Simulation summary

1. Li2BaSiS4 [I-42m]: r2SCAN 1/α at 30.4 nm (TDDFT) 160.4 nm, 1/α at 58.4 nm (TDDFT) 12.7 nm, TD-DFT reflectivity R at λ = 30.4 nm 0.28 %, TD-DFT reflectivity R at λ = 58.4 nm 9.3 %, attenuation length at λ = 30.4 nm normalized to its value at λ = 58.4 nm 12.6
2. AlB2-type VB2: r2SCAN 1/α at 30.4 nm (TDDFT) 26.1 nm, 1/α at 58.4 nm (TDDFT) 6.9 nm, TD-DFT reflectivity R at λ = 30.4 nm 0.31 %, TD-DFT reflectivity R at λ = 58.4 nm 40.0 %
3. Re8RuAl2Si3 [P4mm]: r2SCAN 1/α at 30.4 nm (TDDFT) 37.1 nm, 1/α at 58.4 nm (TDDFT) 5.8 nm, TD-DFT reflectivity R at λ = 30.4 nm 0.44 %, TD-DFT reflectivity R at λ = 58.4 nm 37.1 %
4. Re4Tc [R-3m]: LDA 1/α at 30.4 nm (TDDFT) 27.2 nm, TD-DFT reflectivity R at λ = 30.4 nm 0.20 %, TD-DFT reflectivity R at λ = 58.4 nm 47.2 %
5. Li2BaSiSe4 [I-42m]: LDA 1/α at 30.4 nm (TDDFT) 157.6 nm, 1/α at 58.4 nm (TDDFT) 17.0 nm, TD-DFT reflectivity R at λ = 30.4 nm 0.21 %, TD-DFT reflectivity R at λ = 58.4 nm 5.3 %, attenuation length at λ = 30.4 nm normalized to its value at λ = 58.4 nm 9.3
6. cubic CsGeCl3: r2SCAN 1/α at 30.4 nm (TDDFT) 138.7 nm, 1/α at 58.4 nm (TDDFT) 10.9 nm, TD-DFT reflectivity R at λ = 30.4 nm 0.35 %, TD-DFT reflectivity R at λ = 58.4 nm 11.4 %, attenuation length at λ = 30.4 nm normalized to its value at λ = 58.4 nm 12.8
7. Tc6IrSi [P-6m2]: LDA 1/α at 30.4 nm (TDDFT) 11.6 nm, 1/α at 58.4 nm (TDDFT) 4.6 nm, TD-DFT reflectivity R at λ = 30.4 nm 1.08 %, TD-DFT reflectivity R at λ = 58.4 nm 35.1 %
8. TaMoBC [Cmcm]: LDA 1/α at 30.4 nm (TDDFT) 7.5 nm, 1/α at 58.4 nm (TDDFT) 6.1 nm, TD-DFT reflectivity R at λ = 30.4 nm 2.68 %, TD-DFT reflectivity R at λ = 58.4 nm 32.1 %
9. La2EuAl2O7 [I4/mmm]: LDA 1/α at 30.4 nm (TDDFT) 19.8 nm, 1/α at 58.4 nm (TDDFT) 8.1 nm, TD-DFT reflectivity R at λ = 30.4 nm 1.96 %, TD-DFT reflectivity R at λ = 58.4 nm 7.3 %
10. ZrOs2 [P63/mmc]: LDA 1/α at 30.4 nm (TDDFT) 12.9 nm, 1/α at 58.4 nm (TDDFT) 6.2 nm, TD-DFT reflectivity R at λ = 30.4 nm 2.32 %, TD-DFT reflectivity R at λ = 58.4 nm 26.4 %
11. RbMgCl3 [P63/mmc]: LDA 1/α at 30.4 nm (TDDFT) 104.0 nm, 1/α at 58.4 nm (TDDFT) 9.7 nm, TD-DFT reflectivity R at λ = 30.4 nm 0.40 %, TD-DFT reflectivity R at λ = 58.4 nm 10.4 %, attenuation length at λ = 30.4 nm normalized to its value at λ = 58.4 nm 10.7
12. Os2AlSi [Fm-3m]: LDA 1/α at 30.4 nm (TDDFT) 31.6 nm, 1/α at 58.4 nm (TDDFT) 6.9 nm, TD-DFT reflectivity R at λ = 30.4 nm 0.98 %, TD-DFT reflectivity R at λ = 58.4 nm 37.5 %
13. SiP2 [P-3m1]: LDA 1/α at 30.4 nm (TDDFT) 253.2 nm, 1/α at 58.4 nm (TDDFT) 22.5 nm, TD-DFT reflectivity R at λ = 30.4 nm 0.40 %, TD-DFT reflectivity R at λ = 58.4 nm 21.0 %, attenuation length at λ = 30.4 nm normalized to its value at λ = 58.4 nm 11.3
14. 2H-SiC: r2SCAN 1/α at 30.4 nm (TDDFT) 50.5 nm, 1/α at 58.4 nm (TDDFT) 10.1 nm, TD-DFT reflectivity R at λ = 30.4 nm 0.78 %, TD-DFT reflectivity R at λ = 58.4 nm 40.9 %
15. Li4S [I41/amd]: LDA 1/α at 30.4 nm (TDDFT) 1057.8 nm, 1/α at 58.4 nm (TDDFT) 53.5 nm, TD-DFT reflectivity R at λ = 30.4 nm 0.02 %, TD-DFT reflectivity R at λ = 58.4 nm 1.4 %, attenuation length at λ = 30.4 nm normalized to its value at λ = 58.4 nm 19.8
16. LiMgSCl [P4/mmm]: LDA 1/α at 30.4 nm (TDDFT) 493.6 nm, 1/α at 58.4 nm (TDDFT) 15.7 nm, TD-DFT reflectivity R at λ = 30.4 nm 0.18 %, TD-DFT reflectivity R at λ = 58.4 nm 7.6 %, attenuation length at λ = 30.4 nm normalized to its value at λ = 58.4 nm 31.4
17. PaOS [P4/nmm]: LDA 1/α at 30.4 nm (TDDFT) 17.6 nm, 1/α at 58.4 nm (TDDFT) 9.9 nm, TD-DFT reflectivity R at λ = 30.4 nm 2.12 %, TD-DFT reflectivity R at λ = 58.4 nm 7.9 %, attenuation length at λ = 30.4 nm normalized to its value at λ = 58.4 nm 1.8
18. YbAl3 [Pm-3m]: r2SCAN 1/α at 30.4 nm (TDDFT) 22.8 nm, 1/α at 58.4 nm (TDDFT) 192.4 nm, TD-DFT reflectivity R at λ = 30.4 nm 0.45 %, TD-DFT reflectivity R at λ = 58.4 nm 1.7 %
19. Li2Al3O4N [Cmc21]: r2SCAN 1/α at 30.4 nm (TDDFT) 28.0 nm, 1/α at 58.4 nm (TDDFT) 8.1 nm, TD-DFT reflectivity R at λ = 30.4 nm 0.70 %, TD-DFT reflectivity R at λ = 58.4 nm 20.8 %
20. LiMoRh6 [P-6m2]: r2SCAN 1/α at 30.4 nm (TDDFT) 11.2 nm, 1/α at 58.4 nm (TDDFT) 4.6 nm, TD-DFT reflectivity R at λ = 30.4 nm 1.72 %, TD-DFT reflectivity R at λ = 58.4 nm 22.6 %
21. K2LiCaAu [P4/nmm]: r2SCAN 1/α at 30.4 nm (TDDFT) 33.7 nm, 1/α at 58.4 nm (TDDFT) 33.9 nm, TD-DFT reflectivity R at λ = 30.4 nm 0.40 %, TD-DFT reflectivity R at λ = 58.4 nm 0.60 %
22. LiRaCl3 [Pm-3m]: r2SCAN 1/α at 30.4 nm (TDDFT) 135.0 nm, 1/α at 58.4 nm (TDDFT) 7.2 nm, TD-DFT reflectivity R at λ = 30.4 nm 0.40 %, TD-DFT reflectivity R at λ = 58.4 nm 22.3 %, attenuation length at λ = 30.4 nm normalized to its value at λ = 58.4 nm 18.8
23. KSCl5 [C2]: LDA 1/α at 30.4 nm (TDDFT) 137.1 nm, 1/α at 58.4 nm (TDDFT) 10.1 nm, TD-DFT reflectivity R at λ = 30.4 nm 0.44 %, TD-DFT reflectivity R at λ = 58.4 nm 7.6 %, attenuation length at λ = 30.4 nm normalized to its value at λ = 58.4 nm 13.5
24. CsMgCl3 [P63/mmc]: LDA 1/α at 30.4 nm (TDDFT) 185.1 nm, 1/α at 58.4 nm (TDDFT) 10.6 nm, TD-DFT reflectivity R at λ = 30.4 nm 0.33 %, TD-DFT reflectivity R at λ = 58.4 nm 11.4 %, attenuation length at λ = 30.4 nm normalized to its value at λ = 58.4 nm 17.5